## rock-salt yttrium arsenide
HSE06 results
density of electronic states g(E) within roughly 0.2 eV on either side of the Fermi level: 0.059 states/eV per atom

## HfMoSi2C4 (P3m1)
HSE06 results
density of electronic states g(E) within roughly 0.2 eV on either side of the Fermi level: 0.149 states/eV per atom

## hexagonal Hf3IrPdIn3 (P-6), -2% biaxial strain in the (11-20) plane
PBEsol results
density of electronic states g(E) within roughly 0.2 eV on either side of the Fermi level: 0.434 states/eV per atom
average in-plane normal stress (+ tensile, − compressive): -4.392 GPa

## tetragonal Ti2MoNi (P4/mmm)
r²SCAN results
density of electronic states g(E) within roughly 0.2 eV on either side of the Fermi level: 0.887 states/eV per atom
⟨v_F⟩: 3.153 10⁵ m/s
isotropic shear modulus μ (Hill approximation): 46.28 GPa
VRH Young's modulus: 127.3 GPa
C11: 247.4 GPa
C12: 166.1 GPa

## hexagonal manganese telluride (P63/mmc), -2% biaxial strain in the (0001) plane
r²SCAN results
density of electronic states g(E) within roughly 0.2 eV on either side of the Fermi level: 0.047 states/eV per atom
maximum local spin moment: 4.096 Bohr magnetons
experiment: unstrained MnTe (NiAs type, P63/mmc): ordered moment = 5 μB (for Mn)

## cubic Rb2LiCdF6 (Fm-3m), +1% biaxial strain in the (001) plane, other dimensions held
optB88-vdW results
density of electronic states g(E) within roughly 0.2 eV on either side of the Fermi level: 0.891 states/eV per atom
energy relative to the unstrained structure: 1.081 meV atom⁻¹
average in-plane normal stress (+ tensile, − compressive): 0.862 GPa

## monoclinic Ba2Zn2Ge (C2/c)
r2SCAN+SOC results
remark: doubtful
density of electronic states g(E) within roughly 0.2 eV on either side of the Fermi level: 0.639 states/eV per atom

## hexagonal BaRh3Cu2 (P6/mmm)
PBEsol+SOC results
density of electronic states g(E) within roughly 0.2 eV on either side of the Fermi level: 1.278 states/eV per atom

## CrV3P4 (Pm), +2% biaxial strain in the (001) plane
TM results
density of electronic states g(E) within roughly 0.2 eV on either side of the Fermi level: 0.567 states/eV per atom

## Ca2HfBiO6 (P-1), on the lattice of Ba2HfBiO6
PBEsol results
density of electronic states g(E) within roughly 0.2 eV on either side of the Fermi level: 0.335 states/eV per atom

## Cs2KCoF6 (Fm-3m)
PBEsol results
density of electronic states g(E) within roughly 0.2 eV on either side of the Fermi level: 0.828 states/eV per atom
spin polarization ratio near the Fermi energy: -100 %
maximum local spin moment: 3.091 Bohr magnetons

## monoclinic Cu4InAl (C2/m)
MVS results
density of electronic states g(E) within roughly 0.2 eV on either side of the Fermi level: 0.208 states/eV per atom

## rhombohedral NiCo2CuAl4 (R-3m)
PBEsol results
density of electronic states g(E) within roughly 0.2 eV on either side of the Fermi level: 0.491 states/eV per atom

## tetragonal Cu2CoGaSe4 (I-42m)
r²SCAN results
density of electronic states g(E) within roughly 0.2 eV on either side of the Fermi level: 0.384 states/eV per atom
spin polarization ratio near the Fermi energy: 47.43 %
maximum local spin moment: 2.083 Bohr magnetons

## rhombohedral MnPd2Al4 (R-3m)
BEEF-vdW results
density of electronic states g(E) within roughly 0.2 eV on either side of the Fermi level: 0.599 states/eV per atom
spin polarization ratio near the Fermi energy: -62.62 %
maximum local spin moment: 2.026 Bohr magnetons

## tetragonal CdTa2Mo (P4/mmm), on the lattice of CdZr2Mo
LDA results
density of electronic states g(E) within roughly 0.2 eV on either side of the Fermi level: 0.470 states/eV per atom